Computed values

r2SCAN on HSE06 geometries gives Ga-site Co (Co_Ga) in GaInO4Zn [P2/m] (Ga and Zn ordered in rows, charge 0, spin 2, about Cs symmetry, nucleus: Co with 5 O at 1.87 to 2.16 Å, part of the defect and with the most spin) an atomic spin population (Voronoi partitioning) of 3.032 electrons.

r2SCAN+rVV10 gives the reaction O-SiH2(NEt2)* + H2O → O-SiH2(OH)* + HNEt2 (co-reactant's ligand exchange; following O-H* + SiH2(NEt2)2 → O-SiH2(NEt2)* + HNEt2; the grafted Si is bonded to one O of the surface) on α-cristobalite SiO2(101) with 4.9 single silanols per nm² (1.63 nm² cell) (remark: not checked against measurements) an adsorption energy of the reactant before it reacts (negative values mean binding) of -0.71 eV, an energy of reaction between isolated reactants and isolated products of -0.26 eV, an energy of the separated products relative to the separated reactants, at the best site found of -0.49 eV, a ΔE_rxn from the separated reactants to the adsorbed products, prior to desorption of -1.13 eV and a product desorption energy of 0.88 eV.